{"compound": "chalcopyrite MgSiAs2", "space_group": "I-42d, tetragonal", "method": "DFT-PBEsol", "remark": "doubtful", "low-frequency dielectric constant": 12.5}
{"compound": "AlInP2", "space_group": "P-4m2, tetragonal", "system": "biaxial ε∥ = -1%, (001) plane", "method": "DFT-PBEsol", "low-frequency dielectric constant": 12.0}
{"compound": "ZrSnSi2O8", "space_group": "I-4m2, tetragonal", "method": "DFT-PBEsol", "low-frequency dielectric constant": 12.1}
{"compound": "GeSi2N4", "space_group": "R3m, rhombohedral", "method": "DFT-PBEsol", "low-frequency dielectric constant": 13.3}
{"compound": "wurtzite ZnS", "system": "biaxial ε∥ = -2.4%, (0001) plane", "method": "DFT-PBEsol", "low-frequency dielectric constant": 8.5, "experiment": "unstrained ZnS (β, F-43m): static permittivity 8.3"}
{"compound": "AgCsO", "space_group": "I4/mmm, tetragonal", "system": "I4/m symmetry prior to optimization", "method": "DFT-PBEsol", "low-frequency dielectric constant": 7.6}
{"compound": "Li2HCl", "space_group": "R-3m, rhombohedral", "method": "DFT (r2SCAN)", "low-frequency dielectric constant": 21.0}
{"compound": "LaYO3", "space_group": "P3m1", "system": "at 10 GPa", "method": "DFT-PBEsol", "low-frequency dielectric constant": 17.8, "experiment": "LaYO3 (Pnma): static permittivity 29 (film, La2O3 and Y2O3 combined 1:1)"}
{"compound": "vacancy-ordered double perovskite Cs2PtCl6", "space_group": "Fm-3m", "system": "+1% uniaxial strain along [111]", "method": "DFT-PBEsol", "low-frequency dielectric constant": 5.6}
{"compound": "ferroelectric NbLiO3", "system": "R3c symmetry prior to optimization", "method": "DFT-PBEsol", "low-frequency dielectric constant": 38.3, "experiment": "static permittivity 28 (single crystal, 298 K, component along modulating field)"}
{"compound": "rock-salt LiCl", "space_group": "Fm-3m, cubic", "method": "DFT-PBEsol", "low-frequency dielectric constant": 11.4, "experiment": "static permittivity 11.05 (NaCl type)"}
{"compound": "NbGaRb4F12", "space_group": "P-3m1, trigonal", "method": "DFT-PBEsol", "low-frequency dielectric constant": 7.1}